| Compound | Symmetry | System | Theory | Remark | Result |
|---|---|---|---|---|---|
| O(2×2)/Ru(0001) surface with hcp-site O at 1/4 ML coverage | - | N atom (bonded to 2 C and Zr, and to Ru of the surface) of intact adsorbed ZrCp(NMe2)3, adsorbed at a surface density of 0.99 × 10¹⁴ per cm² | RPBE ΔSCF on r2SCAN+rVV10 geometries | not checked against measurements | core-level N 1s binding-energy shift (relative to N bonded to 2 C and Zr in gaseous ZrCp(NMe2)3, a mean over 3 such atoms, after adding the adsorbate-free surface's work function) 0.28 eV |
| gaseous ethylamine (EtNH2) | - | N atom (bonded to 2 H and C), in the isolated-molecule limit | CCSD(T) with a fixed core hole on r2SCAN+rVV10 geometries | - | N 1s BE shift from N with 3 bonded H neighbors in NH₃ vapor -0.61 eV |
| α-GaN | - | Cd_{Ga}-Gaᵢ associate, charge 0, atom: N with 3 Ga at 1.90 Å and 1 Cd at 2.12 Å, 2.1 Å from the defect | HSE06 ΔSCF on r2SCAN geometries | such values missed their lab check | ΔE_B(N 1s) relative to the perfect crystal -0.52 eV |
| clean InP(110) surface | - | N atom (bonded to 2 C and Hf, and to In of the surface; one of 2 alike) of intact adsorbed Hf(NMe2)4, adsorbed at a surface density of 0.68 × 10¹⁴ per cm² | PBEsol ΔSCF on r2SCAN+rVV10 geometries | not checked against measurements | N 1s XPS peak shift in binding energy, with N bonded to 2 C and one Hf in vapor-phase Hf(NMe2)4 set to zero 0.38 eV |
| (110) surface of molybdenum with a 2×1 superstructure of oxygen in threefold hollows at half-monolayer coverage | - | N atom (in C3H8N; bonded to 2 C, and to 2 Mo of the surface) of reacted Zr(NEtMe)4 (split into C9H24N3Zr (on Mo and O) and C3H8N (on Mo)), adsorbed at a surface density of 0.55 × 10¹⁴ per cm² | PBEsol ΔSCF on r2SCAN+rVV10 geometries | not checked against measurements; other products may be lower | core-level N 1s binding-energy shift (relative to N bonded to 2 C and Zr in gaseous Zr(NEtMe)4, after adding the adsorbate-free surface's work function) 0.69 eV |
| amorphous InGaZnO4 with 6.9 OH per nm² | - | N atom (in C12H33HfN4; bonded to H, 2 C and Hf) of reacted Hf(NEtMe)4 (turned into C12H33HfN4 (with H from the slab, on Ga and O)), coverage 0.43 per nm² | r2SCAN ΔSCF on r2SCAN+rVV10 geometries | not checked against measurements; one small patch, and a learned potential made the glass; the surface is metastable, as it has a lower form; other products may be lower | N 1s core-level shift relative to N bonded to 2 C and one Hf in gas-phase Hf(NEtMe)4 1.67 eV; initial-state N 1s binding energy shift with respect to N bound to 2 C and Hf in gaseous TEMAH 1.91 eV; final-state term ΔE_final of the N 1s binding-energy shift from N with 2 C and one Hf as nearest neighbours in Hf(NEtMe)4 vapour -0.24 eV |
| wurtzite AlN | P6₃mc, #186 | Li_{Al}-V_{N} associate, charge +1, atom: N with 3 Al at 1.81 to 1.84 Å and 1 Li at 1.92 Å, 1.9 Å from the defect | r2SCAN ΔSCF | such values missed their lab check | ΔE_B(N 1s) relative to the perfect crystal -0.86 eV; N 1s initial-state CLS vs. defect-free bulk -0.80 eV; screening contribution to the N 1s binding-energy shift with respect to the pristine crystal -0.06 eV |
| hydroxylated α-cristobalite SiO₂(101) (single silanols, 4.9 OH/nm²) | - | N atom (in C11H24N3Zr; bonded to 2 C and Zr; accepting an H bond from O; one of 2 alike) of reacted ZrCp(NMe2)3 (turned into C11H24N3Zr (with H from the slab, on O)), adsorbed at a surface density of 0.61 × 10¹⁴ per cm² | r2SCAN ΔSCF on r2SCAN+rVV10 geometries | not checked against measurements; other products may be lower | N 1s CLS relative to gas-phase ZrCp(NMe2)3 reference (N bonded to 2 C and Zr, mean over 3 atoms) 0.26 eV; initial-state part of the N 1s shift (relative to N bonded to 2 C and Zr in gaseous ZrCp(NMe2)3, a mean over 3 such atoms) 0.81 eV; final-state (screening) part of the N 1s shift (relative to N bonded to 2 C and Zr in gaseous ZrCp(NMe2)3, a mean over 3 such atoms) -0.55 eV |
| bare monoclinic HfO2(001) | - | N atom (in C4H13N2Si; bonded to 2 C and Si, and to Hf of the surface) of reacted SiH(NMe2)3 (split into C4H13N2Si (on Hf and O) and C2H6N (on Hf)), coverage 0.95 per nm² | PBEsol ΔSCF on r2SCAN+rVV10 geometries | not checked against measurements; the surface is metastable, as it has a lower form; other products may be lower | N 1s core-electron binding energy shift (ΔCEBE) from N attached to 2 C and one Si in gaseous (Me2N)3SiH 0.69 eV |
| Si(100)-(2×1) with two Cl atoms per dimer, one at each end | - | N atom (in C6H18AlN3; bonded to 2 C and Al, and to Si of the surface) of reacted Al(NMe2)3 (turned into C6H18AlClN3 (with Cl from the slab, on Si)), adsorbed at a surface density of 0.85 × 10¹⁴ per cm² | r2SCAN ΔSCF on r2SCAN+rVV10 geometries | not checked against measurements; other products may be lower | N 1s XPS chemical shift from N bound to 2 C and one Al in gas-phase Al[N(CH3)2]3 1.13 eV; initial-state part of the N 1s shift (relative to N bonded to 2 C and Al in gaseous Al(NMe2)3) 3.08 eV; final-state (screening) part of the N 1s shift (relative to N bonded to 2 C and Al in gaseous Al(NMe2)3) -1.95 eV |
| clean Ge(100)-p(2×2) with buckled dimers | - | N atom (in C6H18N3Sn; bonded to 2 C and Sn, and to Ge of the surface; one of 2 alike) of the adsorbed product of the step Sn(NMe2)4 → Sn(NMe2)3* + NMe2*, adsorbed at a surface density of 0.78 × 10¹⁴ per cm² | PBEsol ΔSCF on r2SCAN+rVV10 geometries | not checked against measurements; the product may have lower forms | XPS chemical shift of N 1s relative to nitrogen bonded to 2 C and Sn in gaseous tetrakis(dimethylamino)tin 0.50 eV |
| GaN capped with Si₃N₄ on its polar surfaces | - | N atom (bonded to 1 H at 1.02 Å and 3 Ga at 1.92 to 1.95 Å; 3.2 Å from the defect's centre; 1.0 Å into the GaN from the interface at the N face (000-1) of GaN) at a Si dangling bond (backed by three N) with added OH (charge 0; 1.4 Å into the amorphous Si3N4 from the interface at the N face (000-1) of GaN) in a stack | HSE06 ΔSCF | atoms' shifts narrowly missed their lab check; one small model of the interface | N 1s binding energy shift referenced to the average in the interior of defect-free GaN 0.74 eV |